Calculations on Ta3Nb5N8 (space group P-6m2) with PBEsol yield a K$_0$ of 350 GPa.